Computed values

- amorphous HfO2 with 6.7×10¹⁴ OH/cm², reaction O-H* + Hf(OtBu)4 → O-Hf(OtBu)3* + tBuOH (Hf(OtBu)4 = tetrakis(tert-butoxo)hafnium) at a full inhibitor layer of butylphosphonic acid (bound by BuPO3H2 + OH* → PC4H10O3* + H2O; 3.3 per nm²), less one molecule per cell,, surface cell area 1.19 nm²: r²SCAN+rVV10 (remark: not checked against measurements; a surface atom is drawn up, over an unknown barrier; one patch of a glass that a learned potential made; the separated products may be too high) E(separated products) − E(separated reactants) 0.19 eV